Calculated properties

Crystal	Space group	Case	Method	Energy relative to the Cm order with 56% unlike pairs [meV/atom]
ordered In0.5Ga0.5As	Cm, No. 8	ordered Cm structure with 39% unlike-atom pairs	PET-OMat-S+D3(BJ) (machine-learned potential)	3.496